Computed values

According to GFN1-xTB (tight binding), fcc Sn has an energy relative to the β-tin structure of -578.2 meV/atom.